Computed values

According to optB88-vdW, BN [Fmm2] has a lowest zone-centre optic mode frequency (negative when imaginary) of 713.2 cm⁻¹.
Experimentally, CaF2 (Fm-3m) has an electronic permittivity of 2.045 (fluorite) and a refractive index of 1.4339 (fluorite, at 589 nm). Experimentally, CaF2 (Fm-3m) has a size of the birefringence of 0.0025 (evaporated film, from columnar microstructure, optic axis normal to film). According to DFT-PBE, cubic CaF₂ has a lowest zone-centre optic mode frequency (negative when imaginary) of 228.3 cm⁻¹, a one-third of the trace of the high-frequency dielectric tensor of 2.264, a zero-frequency electronic refractive index (directional average) of 1.505 and a birefringence n_∥ − n_⊥ relative to the optic axis of 0.000.